Task: estimate the r2SCAN and r2SCAN+rVV10 result for Ba2OS (No. 31).
Answer: largest linear electro-optic coefficient 6.10 pm/V, maximum electro-optic figure of merit n³r 54.0 pm/V and largest n³r divided by the dielectric constant along the field 4.19 pm/V

Q: What does r2SCAN and r2SCAN+rVV10 give for C6H15BrN3NaO3 (P31c)?
A: The largest linear electro-optic coefficient is 0.38 pm/V, the maximum electro-optic figure of merit n³r is 1.67 pm/V and the largest n³r divided by the dielectric constant along the field is 0.41 pm/V.